Computed values

## hexagonal SnIrLu [#189], (10-10)-oriented surface, d_slab = 12.9 Å
HSE06 results
remark: doubtful
density of electronic states g(E) within roughly 0.2 eV on either side of the Fermi level: 0.487 states/eV per atom